Calculated properties

| Formula | Space group | System | Functional | Remark | Result |
|---|---|---|---|---|---|
| dissociation step *SiH3OH → *SiH3 + *OH on the (110) facet of Mo | - | - | harmonic transition-state theory on r2SCAN+rVV10//rev-vdW-DF2 | the same calculation in rev-vdW-DF2 missed its lab check on barriers; it probably has a faster way to split | log10 of the forward rate constant in s⁻¹ (200 °C) 5.1; log10 of the forward rate constant in s⁻¹ (300 °C) 6.4; log10 of the forward rate constant in s⁻¹ (400 °C) 7.3; log10 of the backward rate constant in s⁻¹ (300 °C, per site at unit coverages) 3.7; log10 of the reaction probability per collision from the gas (300 °C) 0.0 |
| an isolated pair of neutral Cr and Ni atoms | - | lowest electronic state found, relative to the separate atoms | scalar-relativistic MP2 | not checked against measurements; far from CCSD(T), as second order isn't enough | interaction energy (1.2 Å apart) 18.75 eV |
| adsorbate-free W(100) | - | one impact of a neutral 25 eV He atom, incident along the normal, on a line that passes 1.87 Å from W at the top and 0.60 Å from W 1.5 Å below the top, slab at 0 K, depths below the host's highest atom, negative above it | r2SCAN molecular dynamics | one trajectory, not a mean | kinetic energy of the projectile (at 12 fs) 7.37 eV; kinetic energy of the projectile (at 12.9 fs) 10.58 eV; kinetic energy of the projectile (at 17.5 fs) 11.58 eV; kinetic energy of the projectile (at 22.7 fs) 20.19 eV; kinetic energy of the projectile (at 26.8 fs) 22.44 eV; kinetic energy of the projectile (at 30.7 fs) 22.98 eV |
| the aqueous conversion of [Ti(C6H8N3O2)(OH)3] (distorted octahedral, singlet, ligand bound by 1 amine N, 1 carboxyl O and 1 ring N, protonated at ring N) to [Ti(C6H8N3O2)(OH)3(H2O)] (octahedral, singlet, ligand bound by 1 amine N and 1 carboxyl O, protonated at ring N) | - | balanced by liquid water; ligand, in any protonation state: L-histidinate | ωB97M-V/SMD//B3LYP-D4 with no outer waters | not checked against measurements | standard Gibbs energy change at 25 °C 24.0 kJ/mol |
| methyl-terminated OSG (SiCOH) with Me/Si ≈ 0.33 (Si30C10O55H30 cell) | - | one Kr atom | transition-state theory on rev-vdW-DF2 on r2SCAN+rVV10 geometries | not checked against measurements; the glass is a bond-switching model; uncertain by an order of magnitude or more; a real film may be far more permeable | log10 of the permeability in mol/(m s Pa) (dilute gas, 25 °C, median over 5 cells) -26.4; log10 of the permeability in mol/(m s Pa) (dilute gas, 200 °C, median over 5 cells) -21.8; log10 of the permeability in mol/(m s Pa) (dilute gas, 400 °C, median over 5 cells) -19.4 |
| single gas-phase pair of neutral As and In atoms | - | lowest electronic state found, spin-unrestricted | scalar-relativistic Hartree-Fock | unlike r2SCAN's | net number of unpaired spins (0.4 Å apart) 2; net number of unpaired spins (0.7 Å apart) 2 |
| diamond (carbon) | - | P(C) defect | DD-RSH-CAM | - | distance from the P atom to its nearest neighbour, C (charge +1) 1.69 Å; displacement of the P atom from the lattice site (charge +1) 0.00 Å; distance from the P atom to its nearest neighbour, C (charge 0) 1.69 Å; displacement of the P atom from the lattice site (charge 0) 0.01 Å |
| gaseous Ti(OEt) | - | name: ethoxotitanium | ωB97M-V//ωB97X-D3(BJ) | not checked against measurements; a ground state's spin is unsure | vertical ionization energy 6.15 eV; adiabatic ionization energy 5.97 eV; vertical electron affinity 0.70 eV; adiabatic electron affinity 0.78 eV |
| amorphous oxide with a metal composition of In:Ga:Zn = 4:2:3 | - | O atom (bonded to 2 In, 1 Ga and 1 Zn; 3.67 Å from the defect) at interstitial H (charge -1; as a hydroxyl; nearest metals Zn at 2.5 Å, Zn at 2.5 Å, In at 2.6 Å, In at 2.9 Å and In at 3.0 Å) | HSE06 on r2SCAN geometries | such values missed their lab check; a learned potential made the glass; it may ionize in a larger cell; metals trap two of the electrons, and in HSE06 such forms are almost never as stable as charge +1 | quadrupole coupling C_Q of ¹⁷O 2.28 MHz |
| zinc-blende GeSi | F-43m | vacancy on Ge's site, ordered model, charge +2, no free-carrier scattering | r2SCAN + T-matrix and Boltzmann transport | this method missed its lab check on dopants that give free carriers; rough, as it's largely extrapolated to long waves; the real, disordered material conducts heat much less well; a lower structure may have been missed; this charge state may not be the stable one; rough, as an atom is too loosely held to be harmonic; sensitive to a small gap between the defect's levels | lattice thermal conductivity at 300 K (1e21 defects/cm³) 7.12 W/(m K) |
| GeSi3 | No. 115 | Er(Si) defect, an ordered alloy, on the 2g site with 2 Si + 2 Ge neighbours at a mean 2.38 Å | DD-RSH-CAM | a further charge may be stable; this method missed its lab check | highest stable charge 1 e; lowest stable charge -1 e |
| Si(100)-(2×1), with one H on each dimer atom | - | N atom (in C2H6N; bonded to 2 C, and to Si of the surface) of the adsorbed product of the step Si-H* + HfCp(NMe2)3 → Si-NMe2* + HfH(C5H5)(NMe2)2, coverage 0.85 per nm² | HSE06 ΔSCF on r2SCAN+rVV10 geometries | not checked against measurements; the product may have lower forms | core-level N 1s binding-energy shift (relative to N bonded to 2 C and Hf in gaseous HfCp(NMe2)3) -0.15 eV |
| amorphous HfO2 with 6.7 OH/nm² | - | MoCl5 adsorbed on a full inhibitor layer of acetylacetone (enol) (bound by Hacac + OH* → C5H7O2* + H2O; 3.3 per nm²), less one molecule per cell,, 1.19 nm² cell, gas at 10 Pa | transition-state theory on optB88-vdW//r2SCAN+rVV10 | not checked against measurements; one patch of a glass that a learned potential made; with estimated vibrations | log10 of the equilibrium fractional coverage by the intact molecule, ignoring reactions (400 °C) -6.3 |
| the aqueous conversion of [In(CN)(H2O)6]²⁺ (pentagonal bipyramidal, singlet, ligand bound by 1 C) to [In(CN)(H2O)5]²⁺ (octahedral, singlet, ligand bound by 1 C) | - | balanced by liquid water; ligand, in any protonation state: cyanide | LC-ωPBE-D3(BJ)/SMD//B3LYP-D4 with no outer waters | not checked against measurements | standard Gibbs energy change at 25 °C -24.6 kJ/mol |
| vacancy-compensated antipolar Pbca-ZrO2 (6.25 cation% Gd, 3.12 cation% Si, 1.56% of O sites vacant) | - | stress-free, one quasi-random Zr29Gd2SiO63 cell | DFT-PBEsol | not checked against measurements | shortest edge of the pseudocubic cell 5.048 Å; middle edge of the pseudocubic cell 5.098 Å; longest edge of the pseudocubic cell 5.247 Å |
| rock-salt ZrN | Fm-3m | Si on N's site | DFT-PBEsol | not checked against measurements | relaxation volume 13.5 Å³; slope of the formation energy with tensile biaxial strain in the (001) plane -366 meV/%; slope of the formation energy with tensile strain under uniaxial stress along [100] -154 meV/% |
| amorphous InGaZnO4 of low density (4.75 g/cm³) | - | Zn atom (bonded to 4 O at 1.84 to 2.46 Å), defect-free, quenched sample 3 | HSE06 on r2SCAN geometries | such values missed their lab check; a learned potential made the glass; the sign means little, as η is near 1 | quadrupole coupling C_Q of ⁶⁷Zn -44.9 MHz |
| silicon monovacancy on the mixed palladium–silicon termination of Fe2P-type Pd2Si(0001) | - | ideal cut, lowest-energy termination | RPBE + transition-state theory with r2SCAN vibrations | the same calculation in r2SCAN missed its lab check on pure metals' adatoms; the vibrations may not be converged with the k-points; the crystal distorts easily, so it may depend on the cell; may be far off, as the crystal is nearly unstable | log10 of the defect's own diffusion coefficient in cm²/s at 300 °C -9.9; log10 of the surface mass-transport diffusivity δD in cm³/s at 100 °C (stoichiometric crystal) -29.3; log10 of the surface mass-transport diffusivity δD in cm³/s at 300 °C (stoichiometric crystal) -22.1; log10 of the surface mass-transport diffusivity δD in cm³/s at 400 °C (stoichiometric crystal) -20.0 |
| tetragonal Y:HfO2 (space group P42/nmc) with 6.25% Y on the cation sublattice, 1.56% compensating vacancies on the O sublattice and sequential dopant filling of adjacent cation layers perpendicular to the polar phase's c axis | - | stress-free, Hf30Y2O63 cell | DFT-HSE06 | not checked against measurements; the tetragonal cell is distorted, and is tetragonal only on average; the cell is held, and may deform if free | mean optical permittivity 4.40 |
| AlN(0001), with NH2 on three in four of the top Al atoms and NH3 on the rest | - | reaction N-H* + HfCp2Me2 → N-Hf(C5H5)2Me* + CH4 (HfCp2Me2 = bis(cyclopentadienyl)dimethylhafnium), 1.00 nm² cell | optB88-vdW//r2SCAN+rVV10 | not checked against measurements; the polar slab has an unscreened field | reaction energy (from the separated reactants to the adsorbed products) -0.60 eV; reaction energy (from the separated reactants to the separated products) -0.30 eV; reaction energy (from the separated reactants to the separated products, with the surface annealed) -0.59 eV; desorption energy of the gaseous product 0.30 eV |
| pentatitanium trisilicide (Ti5Si3) | No. 193 | antisite mixing between the sublattices, long-range order parameter 0.76, where 1 is ordered and 0 random | LDA on PBEsol geometries | - | density of states at the Fermi level 0.81 states/(eV atom); energy above the perfect crystal 0.228 eV/atom |
| reaction HfCl3(OSiH3)(g) → HfCl2(OSiH3)(g) + Cl(g) | - | - | CCSD(T)//ωB97X-D3(BJ) | not checked against measurements | bond dissociation energy at 0 K 5.26 eV |
| amorphous SiBCN with 8 at.% H (Si28B24N54C8H10 model) | - | reaction B-C + H2 → B-H + H-C of one molecule with one B-C bond, at one 1.57 Å bond picked as typical, with the attacked B bonded to 2 N and 1 C, and the leaving C to 2 B and 2 Si at angles of 108°, 113° and 114° to the bond, in the product | r2SCAN+rVV10 | the glass is a bond-switching model | distance from the attacked B to the leaving C 2.87 Å; distance from the attacked B to the molecule's attacking H 1.19 Å; distance from the molecule's attacking H to the transferred H 2.57 Å; distance from the leaving C to the transferred H 1.07 Å |
| aqueous cleavage of the Sn-O bond of Sn(OH)3-OSi(OH)3 (a cluster model of a silicate of Sn) by water | - | 3 further explicit waters, in pure water, hydrolysis | ωB97M-V/SMD//B3LYP-D4 | this method missed its lab check; rough, as its top isn't a saddle; the metal has fewer neighbors than in many solids, so may react far more easily than its film; the metal may hold too few waters; ωB97M-V's barriers on metals are below measured ones; forms with a further bridge, which can be much lower, were left out | Gibbs energy barrier at 25 °C (largest rise from the reactants or any minimum reached first) 45.8 kJ/mol; log10 of the Eyring rate per bond in s⁻¹ (25 °C, in pure water) 4.8 |